Simulation summary

Calculations on Sn₃Ge₂Si (space group P3m1) with SevenNet-l3i5 (machine-learned potential) yield a single-crystal elastic constant C44 of 14.82 GPa, a VRH Poisson's ratio of 0.364, a calculated Vickers hardness (empirical relation) of 2.486 GPa, an isotropic aggregate V_P of 3.890 km s⁻¹, a transverse sound velocity v_t of the polycrystalline aggregate of 1.798 km s⁻¹ and an elastic Debye temperature θ_D of 196.8 K. Calculations on a (010) slab of ordered Ga₀.₇₅Al₀.₂₅P₀.₇₅As₀.₂₅ (space group Cm) (d_slab = 5.9 Å) with PBE yield a mean nearest-neighbour distance of 2.375 Å, a slab thickness between the outermost nuclei of 4.522 Å and a minimum interatomic distance of 2.337 Å. With WC, we obtain for a 2D form of α-MgCl₂ (space group R3̄m) (3-layer stack) a directionally averaged hole effective mass (harmonic mean) of 5.748 m_0. With optB88-vdW, we obtain for a Bi substitutional on Sn (next to 3 Si and 1 Sn) in ordered Si₀.₅Sn₀.₅ (space group P3m1) (1 out of 12) a D(E) averaged from about 0.4 eV below to about 0.4 eV above E_F of 0.210 states/eV per atom. With PET-OMat-S+D3(BJ) (machine-learned potential), we obtain for a Si substitutional on As in KNa₂AsO₄ (space group I4̄2m) (1 out of 4) a ΔE_sub of -2.31 eV. With MACE-MPA-0 (machine-learned potential), we obtain for the (100) surface of InGaAs2 (space group C2) (14.8 Å film) a surface energy σ of 0.49 J/m2. Calculations on a Sn substitutional on Pb in Li₆PtPb₂ (space group P6̄2m) (1 out of 6) with LDA (remark: doubtful) yield a D(E) averaged from about 0.4 eV below to about 0.4 eV above E_F of 0.253 states/eV per atom. With PBE, we obtain for a (112̄0) slab of ordered Cs₀.₅Na₀.₅Cl (space group R3̄m) (d_slab = 4.4 Å) a surface energy σ of 0.10 J/m2. With PET-MAD-S 1.6 (machine-learned potential), we obtain for ZrWC (space group P3m1) a lowest q = 0 optical phonon frequency ν_opt (minus sign if imaginary) of 120.4 1/cm. With TPSS, we obtain for a neutral Y antisite on the In site (site 1 of 2) in YSc₂In₂N₅ (space group R3m) (30-atom host supercell, chemical potentials taken from the elemental phases) (remark: doubtful: it includes the strain energy of another functional's geometry) an E_form of -3.86 eV. With PBE+D3(BJ), we obtain for a (010) slab of AuLiTe₄ (space group P2/c) (d_slab = 4.4 Å) an electron affinity χ of 4.08 eV. With PBE, we obtain for a (112̄0) slab of NbMoN₂ (space group P6̄m2) (d_slab = 4.3 Å) (remark: doubtful: it includes the strain energy of another functional's geometry) a surface energy σ of 2.32 J/m2.